Computed values

rMS-RPBEl gives Al4 As4 In1 P1 (Cm) a computed band gap of 1.6 eV. GGA-PBEsol predicts that a (0001) film of Ge3N4 (germanium nitride) (thickness ≈ 8 Å, As substituted for the outermost N) has a computed band gap of 0.9 eV. GGA-PBEsol gives the (100) Al2 La3 Sn2 surface (Immm) (film thickness 4.4 Å) a computed band gap of 0.0 eV. HSE predicts that a (001) film of Mn2 Zn5 (thickness ≈ 10 Å, indexed as {11-23} in the underlying hexagonal cell) (remark: not the ground state) has a computed band gap of 0.0 eV.